Calculated properties

| Crystal | Symmetry | Case | Method | Remark | Result |
|---|---|---|---|---|---|
| adsorbate-free, TiO2-terminated (001) slab of tetragonal SrTiO3 | - | etch step *TiBr + HBr(g) → *TiBr-Br + H (on 1 O) (HBr splitting its H-Br bond; once the site has reacted with 1 HBr), 1.21 nm² supercell | r²SCAN+rVV10 | - | zero-point energy change upon adsorption prior to reaction 0.04 eV |
| 3C-silicon carbide | - | complex of carbon on the silicon site and a silicon vacancy, 3C polytype, charge -1, Cs symmetry, atom: the defect's C, with 4 C as neighbours | r2SCAN | - | largest principal self-force constant with all other atoms frozen 26.4 eV/Å²; intermediate principal value of the onsite force-constant tensor Φii (all other atoms clamped) 20.7 eV/Å²; lowest eigenvalue of the single-atom Hessian (all other atoms frozen) 17.2 eV/Å² |
| H_i defect in amorphous In-La oxide, cation ratio In:La = 5:1 | - | charge state -1, H forms a hydroxyl on an O with one In (2.15 Å) and two La neighbours (2.59, 2.66 Å), nearest other O 2.94 Å from H | r2SCAN | a learned potential made the glass; this method's wavenumbers just missed their lab check | harmonic ν(O-H) 3746 cm^-1; bond length d(O-H) 0.963 Å; H Bader charge 0.54 e |
| gallium phosphide | - | titanium replacing gallium, charge -1, spin 1, about Td symmetry, nucleus: P with 4 Ga at 2.35 to 2.36 Å, 5.97 Å from the atom with the most spin, mean of 12 alike | r²SCAN on HSE06 geometries | the isotropic part lacks core polarization | isotropic component of the phosphorus-31 hyperfine tensor 4.09 MHz; dipolar ³¹P hyperfine coupling T (A∥ = A_iso + 2T) 0.46 MHz |
| aqueous cleavage of the Si-Si bond of Si(NH2)3-SiH3 (a cluster model of silicon-rich nitride) by water | - | +3 explicit H2O, pure H2O, associative, not the lowest path found | ωB97M-V/SMD//B3LYP-D4 | this method missed its lab check | Gibbs free energy barrier at 25 °C (largest rise from the reactants or any preceding minimum) 73.8 kJ mol⁻¹ |
| hydroxylated monoclinic HfO2(-111), with 2.3 terminal OH and 2.3 bridging OH per nm² | - | C atom (bonded to H, O and 2 C; one of 4 alike) of intact adsorbed Hf(OiPr)4, coverage 0.57 per nm² | HSE06 ΔSCF on r²SCAN+rVV10 geometries | its lab check passed, but had no case like this | EB(C 1s) (adsorbate-free surface E_vac = 0, calibrated to one experimental line) 291.47 eV |
| the aqueous cleavage of the Cd-Se bond of Cd(OH)(H2O)2-SeH (a cluster model of CdSe) by H3PO4 | - | 3 further explicit waters, etchant at 1 mol/L, direct path with no adduct | ωB97M-V/SMD//B3LYP-D4 | this method missed its lab check; the metal has fewer neighbors than in many solids, so may react far more easily than its film; the metal may hold too few waters; ωB97M-V's barriers on metals are below measured ones | gas-phase electronic energy term in the Gibbs free energy barrier ΔG‡ at 25 °C 95.3 kJ mol⁻¹; continuum solvation component of the Gibbs free energy barrier at 25 °C -37.9 kJ mol⁻¹; ΔZPE term of the free-energy barrier ΔG‡ at 25 °C -9.7 kJ mol⁻¹; thermal enthalpy correction to ΔG‡ (excluding ZPE) at 25 °C 3.5 kJ mol⁻¹; −TΔS‡ at 25 °C -7.8 kJ mol⁻¹ |
| O vacancy with Mg in place of Hf beside it near the interface of amorphous HfO2 on amorphous SiO2 | - | depth in a-HfO2 = 1.2 Å, relative to interface 1 | r2SCAN | one site in one model; one charge is only metastable; the glass itself may hold the carrier; a nearby site is lower; a lower state of another sort isn't counted; the same calculation in HSE06 missed its lab check | thermodynamic charge-state transition energy (+1/0) measured from the valence band top of amorphous HfO2 -0.78 eV |
| Al replacing Si at the (114)[1-10] STGB in C11b MoSi2 | - | Si substitutional site, 3.0 Å off the boundary plane, 1 solute/0.81 nm² | r2SCAN | not checked against measurements | segregation energy E_seg (zero: solute substituting in bulk MoSi2, negative: bound) -0.01 eV |
| In2O3 in the amorphous state | - | In atom (bonded to 6 O; to 5 O without the defect; 2.38 Å from the defect) at interstitial H (charge -1; as a hydroxyl; nearest metals In at 2.4 Å, In at 2.6 Å, In at 2.6 Å, In at 2.9 Å and In at 2.9 Å) | r2SCAN | not checked against measurements; a learned potential made the glass; it may ionize in a larger cell; metals trap two of the electrons, and in HSE06 such forms are almost never as stable as charge +1; includes a lasting rearrangement of the glass; without the cell's charged background, about 0.2 eV higher per unit of positive charge; with the core hole its sign may differ | initial-state In 1s core-level binding energy shift relative to the In average in the defect-free film 0.44 eV; initial-state In 1s core-level binding energy shift relative to the same atom in the defect-free structure 0.05 eV |
| a C vacancy near the interface of SiO2 on the polar faces of 4H-SiC (model 3) | - | 3.8 Å into the 4H-SiC from interface 1, the Si face, (0001), of 4H-SiC against SiO2, at a site bonded to 4 Si | HSE06 | one site in one model; this method missed its lab check; includes rebonding | optical charge-transition level from charge -1 to -2, relative to the 4H-SiC VBM 3.46 eV; E_rel (q: -1 → -2, after the vertical transition) 0.72 eV; optical charge-transition level from charge -2 to -1, relative to the 4H-SiC VBM 2.12 eV; E_rel (q: -2 → -1, after the vertical transition) 0.62 eV; mass-weighted displacement ΔQ between charge states -1 and -2 2.3 amu^½ Å |
| HfO2 (polar orthorhombic Pca2₁) doped with Er on 6.25% of the cation sublattice and charge-balanced by vacancies on 1.56% of O sites | - | (001) layer under equibiaxial strain of +2%, one Hf30Er2O63 special quasi-random cell, domain-wall-free polarization reversal through the tetragonal phase | PBEsol | not checked against measurements; the tetragonal structure is no minimum here, so the path may pass by others | energy of the switched state relative to the initial state, with the dopant sites unchanged 12.7 meV per formula unit; spontaneous polarization Ps (half the switched charge along c) 43.2 μC cm⁻² |
| diffusion of the pair of substitutional S and a vacancy on Al sites along the Σ3 (111)[1-10] symmetric tilt grain boundary in CsCl-type RhAl | - | - | RPBE | not checked against measurements | migration energy along [1-10] 1.33 eV; migration energy along [11-2] 1.33 eV; lowest-direction migration energy relative to bulk -0.54 eV; migration barrier in the easiest direction minus the bulk's, plus the segregation energy -2.27 eV |
| amorphous Ga-Zn-O with Ga:Zn = 5:1 | - | O atom (bonded to 3 Ga; 3.09 Å from the defect) at an O vacancy with one H 2.4 Å away (charge -1; as H on metal; the missing O was bonded to 3 Ga; the metals nearest to the vacant site are Ga at 1.5 Å, Ga at 1.7 Å, Ga at 2.1 Å, Ga at 3.1 Å and Zn at 3.4 Å) | r2SCAN | not checked against measurements; a learned potential made the glass; metals trap two of the electrons; without the cell's charged background, about 0.2 eV higher per unit of positive charge; with the core hole its sign may differ | initial-state O 1s core-level binding energy shift relative to the O average in the defect-free film -0.12 eV; initial-state O 1s core-level binding energy shift relative to the same atom in the defect-free structure -0.11 eV |
| tantalum | Im-3m | interstitial palladium diffusion | optB86b-vdW on r²SCAN geometries | not checked against measurements; activation energies built on it missed their lab check | Em (3D) 0.15 eV |
| bulk AlAs (F-43m) in which S substitutes for 6.25% of the As (N_S = 1.4×10²¹ cm⁻³) | - | regularly spaced neutral dopants, constrained to the pristine r2SCAN cell, no SO coupling | LAK on r²SCAN geometries | not checked against measurements | n/ND 1 |